Computed values

Q: What does Boltzmann equation in the hybrid HSE06 give for As1 Ga1 Ge2 Si4 [R3m] (temperature: 300)?
A: The mean lattice thermal conductivity at 300 K by the Boltzmann equation in HSE06 is 52.42 W/(m K), the lattice thermal conductivity in its worst direction at 300 K by the Boltzmann equation in HSE06 is 36.12 W/(m K), the ratio of the best direction's lattice thermal conductivity to the worst's at 300 K by the Boltzmann equation in HSE06 is 1.68, the mean width of the phonons, as a share of their frequency, at 300 K by the Boltzmann equation in HSE06 is 0.28 % and the share of the lattice thermal conductivity that is tunnelling between modes at 300 K by the Boltzmann equation in HSE06 is 0.39 %.

Q: What does Boltzmann equation in the hybrid HSE06 give for Bi2 F9 O6 Y5 [Pc] (temperature: 300)?
A: The mean lattice thermal conductivity at 300 K by the Boltzmann equation in HSE06 is 1.33 W/(m K), the lattice thermal conductivity in its worst direction at 300 K by the Boltzmann equation in HSE06 is 1.13 W/(m K), the ratio of the best direction's lattice thermal conductivity to the worst's at 300 K by the Boltzmann equation in HSE06 is 1.52, the mean width of the phonons, as a share of their frequency, in HSE06 at 300 K is 4.9 % and the share of the lattice thermal conductivity that is tunnelling between modes in HSE06 at 300 K is 50 %.

Task: estimate the Boltzmann equation in the hybrid HSE06 result for Cu2 Li1 S4 Ta1 [P-42m] (temperature: 300).
Answer: mean lattice thermal conductivity at 300 K by the Boltzmann equation in HSE06 4.28 W/(m K), lattice thermal conductivity in its worst direction at 300 K by the Boltzmann equation in HSE06 1.92 W/(m K), ratio of the best direction's lattice thermal conductivity to the worst's at 300 K by the Boltzmann equation in HSE06 2.84, mean width of the phonons, as a share of their frequency, at 300 K by the Boltzmann equation in HSE06 4.07 % and share of the lattice thermal conductivity that is tunnelling between modes at 300 K by the Boltzmann equation in HSE06 2.75 %

Q: What does Boltzmann equation in the hybrid HSE06 give for Co1 O6 Rh3 [R3] (temperature: 300)?
A: The mean lattice thermal conductivity at 300 K by the Boltzmann equation in HSE06 is 64.73 W/(m K), the lattice thermal conductivity in its worst direction at 300 K by the Boltzmann equation in HSE06 is 63.28 W/(m K), the ratio of the best direction's lattice thermal conductivity to the worst's at 300 K by the Boltzmann equation in HSE06 is 1.07, the mean width of the phonons, as a share of their frequency, at 300 K by the Boltzmann equation in HSE06 is 0.40 % and the share of the lattice thermal conductivity that is tunnelling between modes at 300 K by the Boltzmann equation in HSE06 is 0.00 %.

Task: estimate the Boltzmann equation in the hybrid HSE06 result for Na2NiO2 [Immm] (temperature: 300).
Answer: mean lattice thermal conductivity at 300 K by the Boltzmann equation in HSE06 21.31 W/(m K), lattice thermal conductivity in HSE06 at 300 K in the worst direction 9.37 W/(m K), ratio of the lattice thermal conductivity in HSE06 at 300 K in the best direction to that in the worst 4.8, mean width of the phonons, as a share of their frequency, in HSE06 at 300 K 1.6 % and share of the lattice thermal conductivity that is tunnelling between modes at 300 K by the Boltzmann equation in HSE06 1.23 %

Task: estimate the Boltzmann equation in the hybrid HSE06 result for K3Na3Ni4O8 [P1] (temperature: 300) (remark: without scattering by spins).
Answer: mean lattice thermal conductivity at 300 K by the Boltzmann equation in HSE06 1.84 W/(m K), lattice thermal conductivity in its worst direction at 300 K by the Boltzmann equation in HSE06 0.71 W/(m K) and ratio of the best direction's lattice thermal conductivity to the worst's at 300 K by the Boltzmann equation in HSE06 4.23

Task: estimate the Boltzmann equation in the hybrid HSE06 result for Ba1 Ga2 La2 O8 Pb1 [P2_1] (temperature: 300).
Answer: mean lattice thermal conductivity at 300 K by the Boltzmann equation in HSE06 1.16 W/(m K), lattice thermal conductivity in its worst direction at 300 K by the Boltzmann equation in HSE06 1.06 W/(m K), ratio of the best direction's lattice thermal conductivity to the worst's at 300 K by the Boltzmann equation in HSE06 1.15, mean width of the phonons, as a share of their frequency, in HSE06 at 300 K 4.5 % and share of the lattice thermal conductivity that is tunnelling between modes at 300 K by the Boltzmann equation in HSE06 38.37 %

Q: What does Boltzmann equation in the hybrid HSE06 give for BeSiO3 [Cc] (temperature: 300, grain: 20)?
A: The mean lattice thermal conductivity at 300 K by the Boltzmann equation in HSE06 is 25.69 W/(m K), the lattice thermal conductivity in its worst direction at 300 K by the Boltzmann equation in HSE06 is 20.99 W/(m K), the ratio of the best direction's lattice thermal conductivity to the worst's at 300 K by the Boltzmann equation in HSE06 is 1.56, the mean width of the phonons, as a share of their frequency, at 300 K by the Boltzmann equation in HSE06 is 0.95 %, the share of the lattice thermal conductivity that is tunnelling between modes at 300 K by the Boltzmann equation in HSE06 is 0.99 % and the mean lattice thermal conductivity in HSE06 at 300 K in grains of 20 nm is 7.9 W/(m K).

Task: estimate the Boltzmann equation in the hybrid HSE06 result for O4 Pt1 V1 [Cmmm] (temperature: 300) (remark: without scattering by spins).
Answer: mean lattice thermal conductivity at 300 K by the Boltzmann equation in HSE06 50.91 W/(m K), lattice thermal conductivity in its worst direction at 300 K by the Boltzmann equation in HSE06 32.89 W/(m K) and ratio of the best direction's lattice thermal conductivity to the worst's at 300 K by the Boltzmann equation in HSE06 2.53

Q: What does Boltzmann equation in the hybrid HSE06 give for Al1 O4 V1 [Cmcm] (temperature: 300)?
A: The mean lattice thermal conductivity at 300 K by the Boltzmann equation in HSE06 is 20.67 W/(m K), the lattice thermal conductivity in HSE06 at 300 K in the worst direction is 17.2 W/(m K), the ratio of the best direction's lattice thermal conductivity to the worst's at 300 K by the Boltzmann equation in HSE06 is 1.43, the mean width of the phonons, as a share of their frequency, at 300 K by the Boltzmann equation in HSE06 is 0.98 % and the share of the lattice thermal conductivity that is tunnelling between modes at 300 K by the Boltzmann equation in HSE06 is 1.91 %.

Task: estimate the Boltzmann equation in the hybrid HSE06 result for B1 O4 Pa1 [I4_1/amd] (temperature: 300).
Answer: mean lattice thermal conductivity at 300 K by the Boltzmann equation in HSE06 12.20 W/(m K), lattice thermal conductivity in HSE06 at 300 K in the worst direction 10.7 W/(m K), ratio of the best direction's lattice thermal conductivity to the worst's at 300 K by the Boltzmann equation in HSE06 1.41, mean width of the phonons, as a share of their frequency, at 300 K by the Boltzmann equation in HSE06 1.16 % and share of the lattice thermal conductivity that is tunnelling between modes at 300 K by the Boltzmann equation in HSE06 2.99 %

Task: estimate the Boltzmann equation in the hybrid HSE06 result for Ge4 Hf4 O20 Pb1 Sr3 [P2] (temperature: 300).
Answer: mean lattice thermal conductivity at 300 K by the Boltzmann equation in HSE06 1.54 W/(m K), mean width of the phonons, as a share of their frequency, in HSE06 at 300 K 3.5 % and share of the lattice thermal conductivity that is tunnelling between modes at 300 K by the Boltzmann equation in HSE06 35.01 %